Within r2SCAN, Na3AlS3 in P21/c is found to have an aluminum 3p occupation number per atom of 1.7, a sulfur 3p occupation number per atom of 5.1 and a S 3p-band center vs. VBM (occupied states) of -1.33 eV. Within r2SCAN, Nb14RhGa in Cmmm is found to have a niobium 4d occupation number per atom of 4.2, an occupied Nb 4d band centre relative to EF of -1.81 eV, a rhodium 4d occupation number per atom of 8.1, an occupied Rh 4d band centre relative to EF of -3.27 eV, a gallium 4s occupation number per atom of 1.1 and an occupied Ga 4s band centre relative to EF of -7.12 eV.